Computed values

the gas-phase reaction S(NEtMe)2 → SH(NEtMe) + MeN=CHMe was studied in transition-state theory on ωB97M(2)//PBE0-D3(BJ) (remark: not checked against measurements), where its log10 of the high-pressure rate constant in s⁻¹ (200 °C) equals -28.9, its log10 of the high-pressure rate constant in s⁻¹ (300 °C) equals -21.4 and its log10 of the high-pressure rate constant in s⁻¹ (400 °C) equals -16.2.
the gas-phase reaction SiCl3(NEtMe) → SiHCl3 + MeN=CHMe was studied in transition-state theory on r²SCAN-D4//PBE0-D3(BJ) (remark: not checked against measurements), where its log10 of the high-pressure rate constant in s⁻¹ (200 °C) equals -16.5, its log10 of the high-pressure rate constant in s⁻¹ (300 °C) equals -11.4 and its log10 of the high-pressure rate constant in s⁻¹ (400 °C) equals -7.7.